Calculated properties

According to PBE, a neutral Nb monovacancy (V_Nb) in HfNbCN (No. 160) (relative to the pure elements, supercell of 28 atoms) has an energy of formation of 3.15 eV.